DFT results

ωB97X-D3(BJ) gives the transition state for the gas-phase protolysis reaction SiF₄ + (CH₃)₂NNH₂ → SiF₃NHN(CH₃)₂ + HF (singlet reaction channel) a H···F separation in the nascent bond of 1.15 Å and a Mayer bond index for the forming H-F bond of 0.50.